Calculated properties

r2SCAN+rVV10 on r2SCAN geometries predicts that one impact of a neutral 35 eV Ar atom on structurally reorganized variant of NH$_2$- and NH-bearing amorphous Si$_3$N$_4$ (incident along the normal, aimed at a point 0.1 Å from the highest Si atom, on a line that passes 0.60 Å from H 0.7 Å above the top and 0.66 Å from N at the top, slab at 0 K) (remark: not checked against measurements; a longer run might end differently; one trajectory, not a mean; a learned potential made the glass) has a lasting energy change (of the relaxed slab and whatever left it, at rest, over the untouched slab and the free projectile) of 4.70 eV.

PBEsol on r2SCAN geometries gives one impact of a neutral 25 eV F atom on Si(100)-2×1 fully covered by Cl-Si-Si-Cl dimers (polar angle 0°, aim 0.1 Å from highest Si, trajectory clearing Cl at 1.9 Å above the top by 0.75 Å and Si at the top by 0.10 Å, T$_{slab}$ = 0 K) (remark: not checked against measurements; one trajectory, not a mean) a lasting energy change (of the relaxed slab holding the F and whatever left it, at rest, over the untouched slab and the free projectile) of 0.68 eV.

r²SCAN predicts that one impact of a neutral 50 eV Ar atom on SiO$_2$(101) (α-cristobalite), 4.9 nm⁻² single silanols + 2.5 nm⁻² added HF (0° incidence (along the normal), aimed 0.1 Å from the top Si atom, passing an F 0.4 Å above the top at 0.65 Å and an Si 1.1 Å below the top at 0.10 Å, slab temperature 0 K) (remark: not checked against measurements; a longer run might end differently; an atom too slow to escape was removed all the same; one trajectory, not a mean) has a lasting energy change (of the relaxed slab and whatever left it, at rest, over the untouched slab and the free projectile) of 5.09 eV.

PBEsol on r2SCAN geometries gives one impact of a neutral 25 eV Ar atom on fluorinated m-HfO$_2$($\bar{1}$11) slab with F coverage of 18.3 nm⁻² (incident at 75° from the normal, on a line that passes 0.66 Å from F 1.8 Å above the top and 1.29 Å from F 1.0 Å above the top, slab at 0 K) (remark: not checked against measurements; one trajectory, not a mean; too near zero to tell its sign) a lasting energy change (of the relaxed slab and whatever left it, at rest, over the untouched slab and the free projectile) of 0.35 eV.

r²SCAN gives one impact of a neutral 35 eV Ar atom on rearranged form of amorphous Al2O3 with F (incident along the normal, on a line that passes 1.32 Å from F 0.7 Å above the top and 1.45 Å from Al 0.5 Å below the top, slab at 0 K) (remark: not checked against measurements; one trajectory, not a mean; a learned potential made the glass) a lasting energy change (of the relaxed slab and whatever left it, at rest, over the untouched slab and the free projectile) of 0.66 eV.

r2SCAN+rVV10 on r2SCAN geometries predicts that one impact of a neutral 25 eV Ar atom on Si$_{0.5}$Ge$_{0.5}$(100)-2×1 passivated with one hydrogen atom per dimer atom (polar angle 0°, aim 0.1 Å from highest Si, trajectory clearing H at 1.4 Å above the top by 0.50 Å and Si at the top by 0.10 Å, T$_{slab}$ = 0 K) (remark: not checked against measurements; a longer run might end differently; not converged with the k-mesh; one trajectory, not a mean) has a lasting energy change (of the relaxed slab and whatever left it, at rest, over the untouched slab and the free projectile) of 6.81 eV.

PBEsol on r2SCAN geometries gives one impact of a neutral 50 eV Ar atom on Mo(110) with 0.5 ML O in threefold hollows, (2×1) (incident along the surface normal, aim point 0.1 Å from the topmost Mo, trajectory 1.77 Å from one O (1.1 Å above the top) and 1.78 Å from another O (1.1 Å above the top), T = 0 K) (remark: not checked against measurements; one trajectory, not a mean) a lasting energy change (of the relaxed slab and whatever left it, at rest, over the untouched slab and the free projectile) of 0.72 eV.